{"compound": "C55B40H5 glass (2.944 g/cc)", "method": "r²SCAN+rVV10", "remark": "a learned potential made the glass; the glass is under strong stress", "Cahill-Pohl minimum thermal conductivity at 300 K [W/(m K)]": 1.9, "Cahill-Pohl minimum thermal conductivity at high temperature [W/(m K)]": 5.3, "longitudinal speed of sound [km/s]": 14.6, "transverse speed of sound [km/s]": 8.64}
{"compound": "50GeO2–50PbO glass (mol%)", "method": "r²SCAN+rVV10", "remark": "a learned potential made the glass", "Cahill-Pohl minimum thermal conductivity at 300 K [W/(m K)]": 0.50, "Cahill-Pohl minimum thermal conductivity at high temperature [W/(m K)]": 0.52, "longitudinal speed of sound [km/s]": 2.90, "transverse speed of sound [km/s]": 1.56}
{"compound": "73.4SnO2–26.6In2O3 glass (mol%)", "method": "r²SCAN+rVV10", "remark": "a learned potential made the glass", "Cahill-Pohl minimum thermal conductivity at 300 K [W/(m K)]": 0.92, "Cahill-Pohl minimum thermal conductivity at high temperature [W/(m K)]": 1.0, "longitudinal speed of sound [km/s]": 5.06, "transverse speed of sound [km/s]": 2.58}
{"compound": "58.7Ta2O5–41.3GeO2 glass (mol%)", "method": "r²SCAN+rVV10", "remark": "a learned potential made the glass", "Cahill-Pohl minimum thermal conductivity at 300 K [W/(m K)]": 0.77, "Cahill-Pohl minimum thermal conductivity at high temperature [W/(m K)]": 0.83, "longitudinal speed of sound [km/s]": 4.09, "transverse speed of sound [km/s]": 2.26}
{"compound": "C69H13Si11O7 glass (2.649 g/cc)", "method": "r²SCAN+rVV10", "remark": "a learned potential made the glass", "Cahill-Pohl minimum thermal conductivity at 300 K [W/(m K)]": 1.9, "Cahill-Pohl minimum thermal conductivity at high temperature [W/(m K)]": 3.5, "longitudinal speed of sound [km/s]": 11.6, "transverse speed of sound [km/s]": 6.72}
{"compound": "90SiO2–10CaO glass (mol%)", "method": "r²SCAN+rVV10", "remark": "a learned potential made the glass; the cells have voids", "Cahill-Pohl minimum thermal conductivity at 300 K [W/(m K)]": 1.0, "Cahill-Pohl minimum thermal conductivity at high temperature [W/(m K)]": 1.2, "longitudinal speed of sound [km/s]": 5.84, "transverse speed of sound [km/s]": 3.42}
{"compound": "72.8HfO2–15.6Y2O3–11.6SiO2 glass (mol%)", "method": "r²SCAN+rVV10", "remark": "a learned potential made the glass", "Cahill-Pohl minimum thermal conductivity at 300 K [W/(m K)]": 0.92, "Cahill-Pohl minimum thermal conductivity at high temperature [W/(m K)]": 1.0, "longitudinal speed of sound [km/s]": 4.93, "transverse speed of sound [km/s]": 2.55}
{"compound": "amorphous Si80Y14Mg6 oxynitride with 50% N", "method": "r²SCAN+rVV10", "remark": "a learned potential made the glass", "Cahill-Pohl minimum thermal conductivity at 300 K [W/(m K)]": 1.3, "Cahill-Pohl minimum thermal conductivity at high temperature [W/(m K)]": 1.7, "longitudinal speed of sound [km/s]": 7.56, "transverse speed of sound [km/s]": 4.21}
{"compound": "amorphous Si78Zr22 oxynitride with 21% N", "method": "r²SCAN+rVV10", "remark": "a learned potential made the glass", "Cahill-Pohl minimum thermal conductivity at 300 K [W/(m K)]": 1.1, "Cahill-Pohl minimum thermal conductivity at high temperature [W/(m K)]": 1.3, "longitudinal speed of sound [km/s]": 6.20, "transverse speed of sound [km/s]": 3.54}
{"compound": "Ge30Se48Te22 glass", "method": "r²SCAN+rVV10", "remark": "a learned potential made the glass; its conductivities tend to be high", "Cahill-Pohl minimum thermal conductivity at 300 K [W/(m K)]": 0.25, "Cahill-Pohl minimum thermal conductivity at high temperature [W/(m K)]": 0.26, "longitudinal speed of sound [km/s]": 2.17, "transverse speed of sound [km/s]": 1.23}
{"compound": "Ge15S70Te15 glass", "method": "r²SCAN+rVV10", "remark": "a learned potential made the glass; its conductivities tend to be high", "Cahill-Pohl minimum thermal conductivity at 300 K [W/(m K)]": 0.30, "Cahill-Pohl minimum thermal conductivity at high temperature [W/(m K)]": 0.30, "longitudinal speed of sound [km/s]": 2.44, "transverse speed of sound [km/s]": 1.31}
{"compound": "59SiO2–41MgO glass (mol%)", "method": "r²SCAN+rVV10", "remark": "a learned potential made the glass", "Cahill-Pohl minimum thermal conductivity at 300 K [W/(m K)]": 1.2, "Cahill-Pohl minimum thermal conductivity at high temperature [W/(m K)]": 1.4, "longitudinal speed of sound [km/s]": 6.47, "transverse speed of sound [km/s]": 3.63}
{"compound": "65.9ZrO2–11.7Y2O3–22.3TiO2 glass (mol%)", "method": "r²SCAN+rVV10", "remark": "a learned potential made the glass", "Cahill-Pohl minimum thermal conductivity at 300 K [W/(m K)]": 1.1, "Cahill-Pohl minimum thermal conductivity at high temperature [W/(m K)]": 1.3, "longitudinal speed of sound [km/s]": 6.05, "transverse speed of sound [km/s]": 3.09}
{"compound": "37In2O3–46.6ZnO–8.2SiO2–8.2SnO2 glass (mol%)", "method": "r²SCAN+rVV10", "remark": "a learned potential made the glass", "Cahill-Pohl minimum thermal conductivity at 300 K [W/(m K)]": 0.89, "Cahill-Pohl minimum thermal conductivity at high temperature [W/(m K)]": 1.0, "longitudinal speed of sound [km/s]": 4.95, "transverse speed of sound [km/s]": 2.44}
{"compound": "56.5HfO2–34.8SiO2–8.7La2O3 glass (mol%)", "method": "r²SCAN+rVV10", "remark": "a learned potential made the glass", "Cahill-Pohl minimum thermal conductivity at 300 K [W/(m K)]": 0.85, "Cahill-Pohl minimum thermal conductivity at high temperature [W/(m K)]": 0.93, "longitudinal speed of sound [km/s]": 4.54, "transverse speed of sound [km/s]": 2.43}
{"compound": "As15Ge13Se72 glass", "method": "r²SCAN+rVV10", "remark": "a learned potential made the glass; its conductivities tend to be high", "Cahill-Pohl minimum thermal conductivity at 300 K [W/(m K)]": 0.24, "Cahill-Pohl minimum thermal conductivity at high temperature [W/(m K)]": 0.25, "longitudinal speed of sound [km/s]": 2.08, "transverse speed of sound [km/s]": 1.12}
{"compound": "25.8Ga2O3–47.8SnO2–26.4ZnO glass (mol%)", "method": "r²SCAN+rVV10", "remark": "a learned potential made the glass", "Cahill-Pohl minimum thermal conductivity at 300 K [W/(m K)]": 1.0, "Cahill-Pohl minimum thermal conductivity at high temperature [W/(m K)]": 1.1, "longitudinal speed of sound [km/s]": 5.35, "transverse speed of sound [km/s]": 2.77}
{"compound": "amorphous In93Zn7 oxide", "method": "r²SCAN+rVV10", "remark": "a learned potential made the glass", "Cahill-Pohl minimum thermal conductivity at 300 K [W/(m K)]": 0.86, "Cahill-Pohl minimum thermal conductivity at high temperature [W/(m K)]": 0.96, "longitudinal speed of sound [km/s]": 4.88, "transverse speed of sound [km/s]": 2.41}
{"compound": "amorphous Si58Sr35Ba7 oxide", "method": "r²SCAN+rVV10", "remark": "a learned potential made the glass", "Cahill-Pohl minimum thermal conductivity at 300 K [W/(m K)]": 0.79, "Cahill-Pohl minimum thermal conductivity at high temperature [W/(m K)]": 0.86, "longitudinal speed of sound [km/s]": 4.57, "transverse speed of sound [km/s]": 2.49}
{"compound": "50HfO2–33TiO2–17WO3 glass (mol%)", "method": "r²SCAN+rVV10", "remark": "a learned potential made the glass", "Cahill-Pohl minimum thermal conductivity at 300 K [W/(m K)]": 0.87, "Cahill-Pohl minimum thermal conductivity at high temperature [W/(m K)]": 0.95, "longitudinal speed of sound [km/s]": 4.50, "transverse speed of sound [km/s]": 2.42}
{"compound": "79.5SiO2–13.9Y2O3–6.6P2O5 glass (mol%)", "method": "r²SCAN+rVV10", "remark": "a learned potential made the glass", "Cahill-Pohl minimum thermal conductivity at 300 K [W/(m K)]": 0.97, "Cahill-Pohl minimum thermal conductivity at high temperature [W/(m K)]": 1.1, "longitudinal speed of sound [km/s]": 5.27, "transverse speed of sound [km/s]": 3.10}
{"compound": "64SnO2–30ZrO2–6ZnO glass (mol%)", "method": "r²SCAN+rVV10", "remark": "a learned potential made the glass", "Cahill-Pohl minimum thermal conductivity at 300 K [W/(m K)]": 0.98, "Cahill-Pohl minimum thermal conductivity at high temperature [W/(m K)]": 1.1, "longitudinal speed of sound [km/s]": 5.35, "transverse speed of sound [km/s]": 2.81}
{"compound": "44.9In2O3–34.8SnO2–20.3WO3 glass (mol%)", "method": "r²SCAN+rVV10", "remark": "a learned potential made the glass", "Cahill-Pohl minimum thermal conductivity at 300 K [W/(m K)]": 0.86, "Cahill-Pohl minimum thermal conductivity at high temperature [W/(m K)]": 0.94, "longitudinal speed of sound [km/s]": 4.66, "transverse speed of sound [km/s]": 2.38}
{"compound": "80ZrO2–20HfO2 glass (mol%)", "method": "r²SCAN+rVV10", "remark": "a learned potential made the glass", "Cahill-Pohl minimum thermal conductivity at 300 K [W/(m K)]": 1.0, "Cahill-Pohl minimum thermal conductivity at high temperature [W/(m K)]": 1.2, "longitudinal speed of sound [km/s]": 5.60, "transverse speed of sound [km/s]": 2.92}